compound	symmetry	theory	result
ZrNiPdAl	P-3m1	DFT (r2SCAN)	plasma frequency 4.23 eV; rms Fermi velocity 4.14 ×10⁵ m/s; resistivity times mean free path 12.2 ×10⁻¹⁶ Ω m²; lowest plasma frequency 3.38 eV; highest plasma frequency 4.59 eV; resistivity times mean free path along best axis 10.7 ×10⁻¹⁶ Ω m²
C₅H₁₈CeClO₁₀	P-1	r²SCAN+rVV10 shifted to the HSE06 gap	refractive index at 589 nm (at 13° from b) 1.51; refractive index at 589 nm (at 13° from a) 1.53; refractive index at 589 nm (at 37° from c) 1.57
ScRh₃	I4/mmm	DFT (r2SCAN)	absorption of a small sphere in water (400 to 700 nm) 12 μm²/μm³; absorption of a small sphere in water (700 to 1350 nm) 3.1 μm²/μm³
AlTe	R3m	r²SCAN+rVV10	mean Bader charge (Te) -1.34 e
Pr(SO₄)(OH)	P2₁/c	DFT (r2SCAN)	electron density of states mass 2.7 m_e; effective density of conduction states at 300 K 1.1e+20 per cm³; distance to the next conduction band 0.00 eV; hole mass 3.4 m_e; hole density of states mass 6.3 m_e; effective density of valence states at 300 K 3.9e+20 per cm³
La₃CuSnS₇	P6₃	DFT (r2SCAN)	bulk over shear modulus 2.11; longitudinal sound speed 4.42 km/s; transverse sound speed 2.38 km/s; mean sound speed 2.66 km/s; Debye temperature 276 K; minimum lattice thermal conductivity 0.62 W/(m K)
MgIn₂SnBr₆	R3	r²SCAN+rVV10 shifted to the HSE06 gap	onset of direct absorption at 1 per μm 3.44 eV; computed onset above band gap 0.09 eV; onset of direct absorption at 10 per μm 3.66 eV; direct absorption at 589 nm 0.00 per μm; efficiency of an ideal solar cell 0.5 μm thick by direct absorption 1.5 %
Cs2LiCaCl5	Cmc21	r²SCAN+rVV10	formation energy -2.45 eV/atom